Calculated properties

With r2SCAN, we obtain for hexagonal ReTiSi [P-62m, #189] (uniaxial strain ∥ [0001]: +3%) a cell volume per atom of 14.5 Å³/atom.
With rev-vdW-DF2, we obtain for PbCuO2 [P4/nmm] (+1.6% biaxial strain in the (001) plane) a cell volume per atom of 16.2 Å³/atom.
Calculations on trigonal InAg2Au [P3m1, #156] with PET-OMat-S (machine-learned potential) yield a cell volume per atom of 19.6 Å³/atom.
Calculations on rhombohedral Al2FeBiO6 [R3, #146] with PET-OMat-S (machine-learned potential) (remark: not the ground state) yield a cell volume per atom of 10.6 Å³/atom.
With PBE, we obtain for tetragonal ordered InP0.25As0.75 [I-42m, #121] a cell volume per atom of 28.8 Å³/atom.
With PBEsol, we obtain for orthorhombic NiPtCo [Imm2, #44] a cell volume per atom of 12.1 Å³/atom.
Calculations on monoclinic ordered NiCl1.5Br0.5 [C2/m, #12] ((001)-plane biaxial strain: +3%) with rev-vdW-DF2 yield a cell volume per atom of 21.3 Å³/atom.
Calculations on orthorhombic ordered Zr0.5Ti0.5Si [Pmn21, #31] (uniaxial strain ∥ [001]: -2%) with PBEsol yield a cell volume per atom of 15.8 Å³/atom.
With r2SCAN, we obtain for TiNbCSi [R3m] a cell volume per atom of 13.6 Å³/atom.
Calculations on tetragonal NbTi3N4 [I4/mmm, #139] ((110)-plane biaxial strain: -0.5%) with CHGNet 0.3.0 (machine-learned potential) yield a cell volume per atom of 9.9 Å³/atom.
Calculations on trigonal AlScYN3 [P3m1, #156] with PBEsol yield a cell volume per atom of 11.2 Å³/atom.
With PBEsol, we obtain for orthorhombic ordered Hf0.75Ti0.25O2 [Pmm2, #25] a cell volume per atom of 10.6 Å³/atom.